Calculated properties

Compound, Space group, Functional, Remark, Energy of mixing from Al5NP4 and Ga5NP4 in the I-4 structure [meV/atom]
Al3Ga2NP4, "P1, triclinic", r²SCAN+D4, doubtful: it includes the strain energy of another functional's geometry, -22.49